Computed values

- Hf2ON2 (P1): r²SCAN nearest neighbours (Hf–N) 2.07 Å, nearest neighbours (Hf–O) 2.12 Å